Crystal  Symmetry  Functional  a [angstrom]  Unit cell dimension c [angstrom]  Density [g/cc]  Mean NN distance [angstrom]
hafnium iron nitride (Hf2FeN)  P6_3/mmc  PBEsol  3.118  13.09  12.87  2.347